second saddle point on the path by which water, aided by NH₃, cleaves the Si–N bond of the silicon nitride model compound Si(NH₂)(OH)₂-NH₂ in aqueous solution, 3 further explicit waters, etchant at 1 mol/L, associative path; at this point: H transfer by B3LYP-D4/C-PCM => Si–N distance to the leaving group 2.076 Å, modulus of the imaginary frequency ωi 285 cm⁻¹